Simulation summary

Compound & System & Theory & Remark & Quadrupole coupling C_Q of ¹¹⁵In [MHz] \\
\hline
amorphous InGaZnO4 (cooled at 270 K/ps) & In atom (bonded to 6 O; 3.22 Å from the defect) at interstitial H (charge -1; as a hydroxyl; nearest metals Ga at 2.4 Å, In at 2.6 Å, In at 2.6 Å, Zn at 3.0 Å and Ga at 3.2 Å) & LAK on r²SCAN geometries & such values missed their lab check, which had only other elements; a learned potential made the glass; it may ionize in a larger cell; metals trap two of the electrons, and in HSE06 such forms are almost never as stable as charge +1; includes a lasting rearrangement of the glass & 138 \\